Computed values

Compound, Symmetry, experimental value, Method, Calculated band gap [eV]
HfSiO4, No. 216, HfSiO4 (amorphous): band gap = 6.0 eV, LDA, 4.7